At the HSE level, Fe3MoHf2 (space group R-3m) (remark: not the ground state) shows a DOS near EF (about ±0.4 eV) of 0.417 states/eV per atom, a DOS spin polarization near EF of 31.83 % and a largest single-site spin moment (m_max) of 2.916 μ_B. According to rev-vdW-DF2, AlCdSbS (11-20) (space group R3m) (slab thickness = 10.6 Å) has a computed smallest valence-to-conduction band gap at the same k-point of 1.033 eV. According to r2SCAN+rVV10, Al substituting for Ga in V5Ga2Si (space group I4/mcm) (12.5% Al) has a DOS near EF (about ±0.4 eV) of 0.550 states/eV per atom. At the rev-vdW-DF2 level, Mo2HfO8 (space group P-3m1) shows a formation energy from the elements of -2.56 eV atom⁻¹. According to PET-OMat-S (machine-learned potential), Ag2Mn2AsS6 (space group C2/m) (remark: not the ground state) has a bulk modulus K of 39 GPa. At the r2SCAN+D3(BJ) level, a sheet of PtS2Cl2 (space group C2/m) (1 layer) shows a cleavage energy Ecl of 0.29 J m-2. At the r2SCAN+SOC level, neutral interstitial lanthanum in BiLaBa (space group I4/mmm) (30-atom supercell, elemental reference states) (remark: doubtful: it includes the strain energy of another functional's geometry) shows an E_f of 2.01 eV. At the MS0 level, K2RbH2F (space group I4/mmm) shows an effective mass of electrons of 0.85 mₑ.